DFT results

At the RPBE ΔSCF on r²SCAN+rVV10 geometries level, a surface Rh atom (bonded to H and 9 Rh, and to Si of the adsorbate; 0.1 Å above the adsorbate-free surface's top heavy atom; one of 4 alike) beside reacted Si2H6 (split into H2Si2 (on Rh) and 4 × H (on Rh)) on bare Rh(111) (coverage 1.01 per nm²) (remark: its lab check passed, but had no case like this; other products may be lower) shows a Rh 3d5/2 core-level binding energy (CLBE, Fermi-level reference, aligned to one measured peak) of 306.99 eV and a ΔE_B(Rh 3d5/2) relative to the substrate line of -0.23 eV.